Calculated properties

Calculations on a surface Zn atom (bonded to 3 S, and to Cl of the adsorbate; 0.3 Å below the adsorbate-free surface's top heavy atom) beside intact adsorbed HfCl4 on bare zinc-blende ZnS(110) (0.82 nm⁻² coverage) with r²SCAN+rVV10 yield a length of the shortest zinc–sulfur bond of 2.28 Å, a max. Zn-S bond distance of 2.32 Å and a surface–adsorbate Zn–Cl bond length of 2.46 Å.